Calculated properties

We ran PBE0-D3(BJ) on the gas-phase reaction Ru(EtCp)(dmpd) → Ru(EtCp) + dmpd (dmpd: 2,4-dimethylpentadienyl) (remark: not checked against measurements) and found that its molar enthalpy of reaction at 298 K is 499.1 kJ/mol and its ΔS_rxn (298 K, 1 bar) is 234 J/(mol K).